| Compound | Space group | System | lab value | Functional | Remark | Result |
|---|---|---|---|---|---|---|
| HfZrTaTe2Se4 | Cm | - | - | rVV10 | - | DOS within ~0.4 eV of E_F 0.453 states/eV per atom; alloy formation enthalpy from the Cm parent compounds HfZrTaTe6 and HfZrTaSe6 14.86 meV/atom |
| monoclinic Ga2AlAsSe3 | Cm | tin atom occupying an aluminum lattice site (SnAl), substituted fraction x = 1/6 | - | r2SCAN meta-GGA | - | length of lattice vector a 13.11 Å; lattice parameter b 3.943 Å; c 6.856 Å; average bond length at the dopant site (4 nearest neighbors) 2.667 Å; per-atom volume change ΔV/V_0 1.708 % |
| monoclinic Zn3Hg3Se4Te2 | Cm | - | - | r2SCAN meta-GGA | - | volume 27.9 A^3/atom |
| Sc2HfIn3 | P4/mmm | (110) surface, 8.9 Å film | - | HSE12s | - | DOS within ~0.2 eV of E_F 0.644 states/eV per atom |
| B2 WMo | - | vanadium atom occupying a tungsten lattice site, substituted fraction x = 1/16 | - | r2SCAN meta-GGA | - | length of lattice vector a 3.154 Å; average bond length at the dopant site (8 nearest neighbors) 2.719 Å; per-atom volume change ΔV/V_0 -0.461 % |
| Sc3Si5 | P31m | - | - | DFT-LDA | - | DOS within ~0.4 eV of E_F 0.370 states/eV per atom |
| orthorhombic PbFe2HfO6 | Amm2 | - | - | PBEsol+DMFT | not the ground state | largest long-lived d-shell local moment in the paramagnetic state 4.690 Bohr magnetons; maximum instantaneous local moment of a d shell 4.719 Bohr magnetons |
| hexagonal Mg4Zn3(0001) | P63/m | film thickness 4.6 Å | - | r2SCAN+D3(BJ)-ATM | doubtful | WF 3.97 eV |
| trigonal Li2Nb2Se3S(11-20) | P3m1 | film thickness 8.6 Å | - | DFT (PBEsol) | - | surface energy σ 1.46 J/m^2 |
| monoclinic BaLa5Sb6 | C2/m | - | - | DFT (PBEsol) | - | heat of formation -1.16 eV atom⁻¹ |
| orthorhombic W3VS6Se2 | Imm2 | neutral selenium antisite on the tungsten site (Se_W) (next to 6 S), 24-atom supercell, elemental reference states | - | DFT-LDA | doubtful: it includes the strain energy of another functional's geometry | formation enthalpy 5.10 eV |
| InGaSSe | - | atomically thin sheet | - | r2SCAN+rVV10 | doubtful | electron affinity χ 4.35 eV |
| rhombohedral Sc4Rh2PdZn | R-3m | neutral rhodium antisite on the palladium site (RhPd), 32-atom simulation cell | - | r2SCAN+SOC | - | DOS within ~0.4 eV of E_F 0.534 states/eV per atom |
| NpO2 | Fm-3m | (110) surface, 9.4 Å film | - | r2SCAN meta-GGA | - | electron affinity χ 2.70 eV |
| tetragonal Pd14AuBi | P4/mmm | neutral bismuth antisite on the palladium site (BiPd) (site 5 of 5), 32-atom simulation cell | - | r2SCAN meta-GGA | - | average outward relaxation of the first-neighbor shell around the defect 0.046 Å; largest atomic shift in the host crystal 0.205 Å |
| monoclinic Sc6O3N2 | C2/m | - | - | r2SCAN meta-GGA | - | DOS within ~0.4 eV of E_F 0.363 states/eV per atom; polycrystalline shear modulus in the Voigt-Reuss-Hill approximation 110.6 GPa; Young's modulus E in the Hill approximation 271.8 GPa; alloy formation enthalpy from the C2/m parent compounds Sc6N5 and Sc6O5 -65.21 meV/atom; VRH Poisson's ratio 0.229; polycrystalline longitudinal sound velocity 8.599 km/s |
| chalcopyrite AgAlS2 | I-42d | Sb substituting for S, 1 in 16 | - | HSE06 hybrid DFT | - | length of lattice vector a 5.778 Å; c 10.48 Å; average bond length at the dopant site (4 nearest neighbors) 2.656 Å; per-atom volume change ΔV/V_0 2.385 % |
| rhombohedral CaLaAsSe(11-20) | R3m | film thickness 12.8 Å | - | HISS | - | valence band maximum below the vacuum level 4.32 eV |
| YInSe2 | R3m | neutral Y vacancy, 28-atom cell, from the pure elements | - | AM05 | doubtful: it includes the strain energy of another functional's geometry | formation enthalpy 4.28 eV |
| monoclinic TaMo10(100) | C2/m | film thickness 11.2 Å | - | r2SCAN meta-GGA | - | surface energy σ 3.47 J/m^2 |
| cubic MgScNiCu | F-43m | - | - | BLYP | - | DOS within ~0.2 eV of E_F 0.711 states/eV per atom; Fermi-surface average of v_F 5.087 10⁵ m/s |
| trigonal VMo2CrN4 | P3m1 | titanium atom occupying a vanadium lattice site (Ti_V), substituted fraction x = 1/4 | - | r2SCAN meta-GGA | - | DOS within ~0.4 eV of E_F 0.392 states/eV per atom; DOS spin polarization near E_F 6.07 %; cell spin magnetic moment 5.617 Bohr magnetons; largest single-site spin moment (m_max) 2.149 Bohr magnetons |
| trigonal Ga7AlN5As3 | P3m1 | tin atom occupying a gallium lattice site (SnGa) (next to 1 N), substituted fraction x = 1/14 | - | r2SCAN meta-GGA | - | DOS within ~0.4 eV of E_F 0.069 states/eV per atom |
| orthorhombic MgPd2Au5 | Pbam | neutral magnesium antisite on the palladium site (MgPd), 32-atom supercell, elemental reference states | - | HSE06 hybrid DFT | doubtful: it includes the strain energy of another functional's geometry | formation enthalpy -0.54 eV |
| triclinic In2Ga2Al2P3Sb2As | P1 | - | - | DFT (PBEsol) | - | calculated VBM–CBM gap 0.00 eV |
| tetragonal neodymium oxybromide(100) | P4/nmm | film thickness 4.0 Å | - | r2SCAN meta-GGA | - | net magnetization 1.00 μ_B/atom |
| Sc3Pd2In3 | P-62m | - | - | r2SCAN meta-GGA | - | length of lattice vector a 7.432 Å; c 3.395 Å |
| GaAlN2 | Pna21 | (010) surface, 9.4 Å film | - | WC | doubtful: it includes the strain energy of another functional's geometry | surface energy σ 2.24 J/m^2 |
| ZnSe | R3m | (11-20) surface, 10.0 Å film | bulk ZnSe (F-43m): band gap = 2.6 eV (0 K) | HSE06 hybrid DFT | - | calculated VBM–CBM gap 2.89 eV |
| tetragonal FeCo5Al4 | P4/mmm | - | - | DFT (PBEsol) | - | volume 11.2 A^3/atom |
| ZrIr | Cmcm | (001) surface, 6.5 Å film | - | r2SCAN+SOC | doubtful: it includes the strain energy of another functional's geometry | surface energy σ 2.18 J/m^2 |
| Mo2Rh12SnGe | I4/mmm | - | - | vdW-DF3-opt1 | - | volume 14.2 A^3/atom |